DFT results

TlBiHgTe3 [Cmcm]
functional: r²SCAN+rVV10
elastic shear modulus: 15 GPa
E-modulus: 38 GPa